β-trisilicon tetranitride (No. 176), Si-site Nb (NbSi), charge 0, spin 1/2, about Cs symmetry, nucleus: Si with 4 N at 1.69 to 1.77 Å, 2.97 Å from the atom with the most spin by PBEsol on HSE06 geometries => atomic spin population (Voronoi partitioning) 0.012 electrons
zircon-type hafnium(IV) silicate, Si-site Al adjacent to Hf-site Y (AlSi–YHf), charge -1, spin 1/2, about Cs symmetry, nucleus: Hf with 8 O at 2.11 to 2.27 Å, 4.27 Å from the atom with the most spin by HSE06 => atomic spin population (Voronoi partitioning) 0.000 electrons
hydroxylated α-cristobalite SiO$_{2}$(101) (single silanols, 4.9 OH/nm²), band of the bend of OH bonded to Si (mixed with the bend of CH bonded to two C and Hf; one mode per cell) at the reacting site after the step O-Hf(C5H5)2Cl* + H2O → O-Hf(C5H5)2(OH)* + HCl (earlier: HfCp2Cl2 binds at O-H and loses Cl as HCl), 1.6 nm² per periodic cell by PBEsol (remark: not checked against measurements; another conformer than in r2SCAN+rVV10; the product may have lower forms) => absolute IR intensity A per cell (E-field perpendicular to the surface) 62 km/mol
amorphous InGaO_x (In/Ga = 2/1), In atom (bonded to 6 O; 2.63 Å from the defect) at interstitial H (charge -1; as a hydroxyl; nearest metals In at 2.4 Å, Ga at 2.4 Å, In at 2.6 Å, In at 2.6 Å and In at 3.1 Å) by r²SCAN (remark: not checked against measurements; a learned potential made the glass; metals trap two of the electrons, and in HSE06 such forms are almost never as stable as charge +1; includes a lasting rearrangement of the glass; without the cell's charged background, about 0.2 eV higher per unit of positive charge; with the core hole its sign may differ) => initial-state chemical shift of the In 1s binding energy from its mean in the defect-free film -0.11 eV, initial-state In 1s core-level binding energy shift relative to the same atom in the defect-free structure 0.18 eV
alpha-aluminum(III) oxide, Al-site Sc (ScAl), charge -1, spin 1/2, about C1 symmetry, nucleus: Sc with 6 O at 2.04 to 2.19 Å, part of the defect and with the most spin by r²SCAN on HSE06 geometries => atomic spin population (Voronoi partitioning) 0.661 electrons
A-type lanthanum sesquioxide, La-site Ge adjacent to O-site N (GeLa–NO), charge +3, spin 1/2, on the O site with 4 La at a mean 2.39 Å, about C1 symmetry, nucleus: N with 1 O at 1.35 Å, 1 Ge at 1.91 Å and 2 La at 2.71 to 2.86 Å, part of the defect and with the most spin by r²SCAN on HSE06 geometries (remark: the sign means little, as η is near 1) => quadrupolar coupling constant C$_{Q}$ for nitrogen-14 4.08 MHz
aqueous oxidation of the Si-H bond of Si(SiH$_{3}$)(OH)$_{2}$-H (a cluster model of silicon) by H$_{2}$O$_{2}$ with HF, 3 additional explicit water molecules, 1 M preassociated etchant, stepwise oxidation by ωB97M-V/SMD//B3LYP-D4 (remark: this method missed its lab check) => ΔE$_{el}$(separated reactants → reactant complex) -40.3 kJ/mol, E$_{elec}$ rel. to isolated reactants (TS1, Si-O formation, 2 × H transfer) 12.8 kJ/mol, adduct-intermediate electronic energy measured from the reactants at infinite separation 4.4 kJ/mol, electronic energy of the post-reaction complex with respect to the separated reactants -524.6 kJ/mol
gaseous MoF2Cl2, name: dichlorodifluoromolybdenum by binary-encounter-Bethe (BEB) theory on G0W0 levels//ωB97X-D3(BJ) (remark: not checked against measurements) => total electron ionization (EI) cross-section maximum 13.3 Å², electron energy at the ionization cross section maximum 84 eV